formula & space group & case & theory & remark & result & measured \\
\hline
AlBeInSe$_{3}$Te & No. 1 & 3 GPa & DFT-r2SCAN & - & longest Se bond length in the first coordination shell 2.589 Å; volume strain ε$_{V}$ -5.926 % & - \\
AuGeLu & No. 186 & [1$\bar{1}$00] axis strained uniaxially by -1% & DFT-r2SCAN & - & strain energy 0.738 meV per atom; σ$_{uniaxial}$ (tensile > 0) -1.182 GPa & - \\
GeLiRuTa & No. 216 & same cell size and shape as LiTaRuSi & DFT-PBEsol & - & calculated minimum direct energy gap 1.691 eV & - \\
Ni4TiGe3 & Im-3m & - & r2SCAN+rVV10 & - & near-Fermi-level density of states (DOS, window half-width ≈ 0.2 eV) 0.704 states/eV per atom & - \\
Ag$_{2}$KO$_{4}$Rb & No. 38 & - & DFT (LDA) & - & direction-averaged optical dielectric constant 4.039; mean long-wavelength refractive index 2.010 & - \\
Ca3BSbO3 & P63/mmc & - & MACE-MPA-0+D3(BJ) (machine-learned potential) & - & formation energy per atom -2.5 eV per atom & - \\
Cs$_{2}$F$_{4}$O$_{2}$Os & No. 12 & [001] axis strained uniaxially by +2.4% & DFT-r2SCAN & - & calculated E$_{gap}$ 1.6 eV & - \\
BeGeP2 & I-42d & - & DFT-HSE06 & - & calculated minimum direct energy gap 1.945 eV & - \\
Ca$_{2}$GaIrN & No. 123 & - & DFT-r2SCAN & - & volume per atom 19 Å³ per atom & - \\
In4Se3S & R3m & +2% biaxial strain in the (0001) plane, other dimensions held & DD-r2SCANH & - & calculated minimum direct energy gap 1.268 eV & - \\
Cu$_{2}$LaNi$_{3}$ & No. 191 & - & DFT (LDA) & - & near-Fermi-level density of states (DOS, window half-width ≈ 0.4 eV) 0.675 states/eV per atom & - \\
Cd$_{8}$OS$_{7}$ & No. 156 & - & vdW-DF3-opt2 & - & directionally averaged hole effective mass (harmonic mean) 0.242 m_e & - \\
HfNb2Mo3 & Cmmm & on the lattice of TaNb2Mo3 & DFT-r2SCAN & - & near-Fermi-level density of states (DOS, window half-width ≈ 0.2 eV) 0.842 states/eV per atom; isotropically averaged Drude plasma energy 7.379 eV; direction-averaged ρλ 6.615 10⁻¹⁶ Ω m² & - \\
chalcopyrite AgGaSe2 & I-42d & - & vdW-DF3-opt2 & - & calculated minimum direct energy gap 0.218 eV & band gap 1.83 eV (direct) \\
Al$_{3}$CoPt$_{2}$Ti$_{3}$ & No. 189 & - & DFT (LDA) & - & volume per atom 14 Å³ per atom & - \\
CoNi$_{7}$ & No. 225 & - & DFT (LDA) & - & formation energy per atom 0.0 eV per atom & - \\
Ag$_{5}$MgSr & No. 119 & - & DFT-PBEsol & without LO-TO splitting & top zone-centre optical mode 271 cm⁻¹ & - \\
CHfZr$_{3}$ & No. 221 & - & HISS & - & near-Fermi-level density of states (DOS, window half-width ≈ 0.2 eV) 1.052 states/eV per atom & - \\
BaSr3Mg2Sb4 & Cm & - & DFT-PBEsol & - & formation energy per atom -0.9 eV per atom & - \\
CHfNb & No. 160 & - & PBEsol+DMFT & - & maximum long-time d-shell magnetic moment in the paramagnetic phase 0.097 μ_B; instantaneous d-shell moment (maximum over sites) 1.700 μ_B; quasiparticle mass enhancement factor m*/m$_{b}$ 1.060 & - \\
dilead trioxide & No. 14 & 4 GPa & r2SCAN50 & - & calculated E$_{gap}$ 4.5 eV & - \\
AgAlZr$_{2}$ & No. 123 & [110] axis strained uniaxially by +1% & DFT-r2SCAN & - & volume per atom 19 Å³ per atom & - \\
InSnSb & P3m1 & -1.5% uniaxial strain along [0001] & DFT-HSE06 & - & volume per atom 29 Å³ per atom & - \\
OTi$_{6}$ & No. 162 & [11$\bar{2}$0] axis strained uniaxially by -2% & DFT-r2SCAN & - & near-Fermi-level density of states (DOS, window half-width ≈ 0.2 eV) 0.711 states/eV per atom; strain energy 3.211 meV per atom; σ$_{uniaxial}$ (tensile > 0) -3.220 GPa & - \\
CdMgTe$_{3}$Zn & No. 8 & - & DSH+SOC & - & calculated E$_{gap}$ 2.1 eV & - \\
vanadium trichloride & No. 167 & - & DFT (LDA) & - & net magnetic moment μ 0.5 μB/atom & - \\
LiLa2CuO2S2 & P-4m2 & +0.8% biaxial strain in the (100) plane & HISS & - & calculated minimum direct energy gap 3.763 eV & - \\
GeSi$_{5}$ & No. 156 & biaxial ε$_{∥}$ = -1.5%, (0001) plane & PET-OMAD-S (machine-learned potential) & - & strain energy 5.468 meV per atom; average in-plane normal stress (+ tensile, − compressive) -2.916 GPa & - \\
C$_{4}$Si$_{3}$Ti & No. 156 & [0001] axis strained uniaxially by +2.4% & DFT-HSE06 & - & calculated minimum direct energy gap 2.046 eV & - \\
Ga$_{3}$InP$_{2}$Sb$_{2}$ & No. 5 & - & PBEsol+D3(BJ) & doubtful: it includes the strain energy of another functional's geometry & formation energy per atom -0.1 eV per atom & - \\
OSc$_{4}$Se$_{3}$ & No. 65 & same cell size and shape as Sc$_{4}$CSe$_{3}$ & DFT-r2SCAN & doubtful: the average over energy may be far from the value at the Fermi level itself, and can even change the other way & near-Fermi-level density of states (DOS, window half-width ≈ 0.2 eV) 0.420 states/eV per atom & - \\
Al$_{4}$As$_{2}$BSb$_{3}$ & No. 160 & - & DFT-PBEsol & - & lowest zone-center optical phonon frequency (negative if imaginary) 36.78 cm⁻¹ & - \\